## slab model of the monoclinic ZrO2 (-111) surface (P21/c, free-standing, 6 cation layers), with 2 H2O taken up on each face, doped with 1 Ge for Zr per 44 Å² cell, dopants in the second cation layer
r2SCAN+rVV10 results
remark: not checked against measurements
mean doping-induced bond-vector change in cation layer 1 from the dopant-side face: 0.13 Å
mean doping-induced bond-vector change in cation layer 2 from the dopant-side face: 0.24 Å
mean doping-induced bond-vector change in cation layer 3 from the dopant-side face: 0.10 Å
mean doping-induced bond-vector change in cation layer 4 from the dopant-side face: 0.03 Å
mean doping-induced bond-vector change in cation layer 5 from the dopant-side face: 0.02 Å
mean doping-induced bond-vector change in cation layer 6 from the dopant-side face: 0.01 Å

## freestanding anatase-phase (I41/amd) TiO2 nanosheet with (101) faces and 6 cation layers, p(2×1), clean surfaces, 2 Sm on Ti sites plus 1 O vacancy per 39 Å², dopants one cation layer below the surface
r2SCAN+rVV10 results
remark: not checked against measurements
mean doping-induced bond-vector change in cation layer 1 from the dopant-side face: 0.43 Å
mean doping-induced bond-vector change in cation layer 2 from the dopant-side face: 0.81 Å
mean doping-induced bond-vector change in cation layer 3 from the dopant-side face: 0.28 Å
mean doping-induced bond-vector change in cation layer 4 from the dopant-side face: 0.07 Å
mean doping-induced bond-vector change in cation layer 5 from the dopant-side face: 0.03 Å
mean doping-induced bond-vector change in cation layer 6 from the dopant-side face: 0.01 Å